Computed values

Q: What does r²SCAN give for a neutral missing Sr atom in tetragonal intermetallic SrY3In4 (#123) (32-atom cell)?
A: The electronic density of states near the Fermi level (within about 0.4 eV) is 0.567 states/eV per atom.

Task: estimate the rev-vdW-DF2 result for monoclinic zirconium titanium selenide (ZrTi3Se12) (#8).
Answer: electronic density of states near the Fermi level (within about 0.4 eV) 0.226 states/eV per atom and ZrSe3–TiSe3 mixing energy (P21/m endmembers as reference) 7.836 meV atom⁻¹